Calculated properties

InAl7N8 [Cm], Gd on In's site, an ordered alloy by r²SCAN with HSE06 band edges -> highest stable charge 1 e, lowest stable charge 0.00 e